DFT results

According to PET-OMat-S (machine-learned potential), Na2LiNiH6 (Fm-3m) has a frequency of the lowest Γ-point optical mode (negative values denote imaginary frequencies) of 177.9 cm-1.

At the PET-OMat-S (machine-learned potential) level, CuHfInIr (F-43m, no. 216) shows a vL (polycrystal) of 3.884 km/s, a shear sound speed (polycrystalline) of 1.583 km/s and a Debye temperature (elastic) of 207.6 K.

According to optB86b-vdW, Li₂Nb₂O₇Sr (I4/mmm, no. 139) ((001) in-plane biaxial strain of +0.5%) has a calculated energy band gap of 1.65 eV.

According to DFT (PBEsol), N₂SiSn (Ima2, no. 46) (at 5 GPa) has an atomic volume of 12.1 Å^3/atom.

At the MACE-MPA-0 (machine-learned potential) level, GeO₈Sn₃ (Immm, no. 71) ((001) in-plane biaxial strain of -0.8%) shows an E_strained − E_unstrained of 2.420 meV/atom and a mean biaxial stress (tension positive) of -4.171 GPa.

At the DFT (PBEsol) level, B₂CSe (I-42d, no. 122) (lattice fixed to that of B₂CS) shows a directionally averaged hole effective mass (harmonic mean) of 0.340 mₑ.

At the hybrid DFT (HSE06) level, CaCu₂O₃ (Pmmn, no. 59) ((001) in-plane biaxial strain of +1%) shows a calculated energy band gap of 0.00 eV.

At the DFT (r2SCAN) level, Br₆Cs₂KY (Fm-3m, no. 225) ((001) in-plane biaxial strain of +2.4%) (remark: doubtful) shows a directionally averaged hole effective mass (harmonic mean) of 1.929 mₑ.

According to MACE-MPA-0 (machine-learned potential), TlSnBi (I4mm) (remark: doubtful: the cell is unstable against strain in DFT) has an elastic stiffness constant C11 of 26.59 GPa, an elastic stiffness constant C12 of 27.86 GPa, an elastic stiffness constant C13 of 24.28 GPa, an elastic stiffness constant C33 of 28.32 GPa and an elastic stiffness constant C44 of 9.99 GPa.

At the MS-PBEl level, Co₂GeNb₂Si (P-4m2, no. 115) (under uniaxial strain of +2.4% in the [001] direction) shows an E_strained − E_unstrained of 7.255 meV/atom and a uniaxial tensile stress (negative in compression) of 6.509 GPa.

According to DFT-LDA, Fe4B3 (C2/c) (+3% shear strain between [001] and [010]) has a DOS within ~0.4 eV of EF of 0.637 states/eV per atom, a spin polarisation of the electronic states near the Fermi level of -33.02 % and a largest on-site spin moment of 1.873 Bohr magnetons.

At the DFT (PBEsol) level, NbAs₂ (niobium diarsenide) (C2/m, no. 12) (ε_biax = +2.4% in the (001) plane, all other strains zero) shows an E_strained − E_unstrained of 20.41 meV/atom and a mean biaxial stress (tension positive) of 7.404 GPa.

At the HSE12 level, Pd6SbTe2 (I4mm) shows an atomic volume of 19.0 Å^3/atom.

At the N12 level, CuSb₃Sn₂ (Cc, no. 9) (at 1 GPa) shows a DOS within ~0.4 eV of EF of 0.155 states/eV per atom.

According to r²SCAN-L, CaHgSr₄ (P4/mmm, no. 123) has an enthalpy of formation of -0.16 eV per atom.

According to DFT (PBEsol), BaGeHgSr (F-43m, no. 216) has a DOS within ~0.2 eV of EF of 0.097 states/eV per atom, an arithmetic mean of the Voigt and Reuss shear moduli of 21.67 GPa, a Young's modulus (Voigt–Reuss–Hill average) of 53.93 GPa, an elastic stiffness constant C11 of 61.23 GPa, an elastic stiffness constant C12 of 22.12 GPa and an elastic stiffness constant C44 of 23.20 GPa.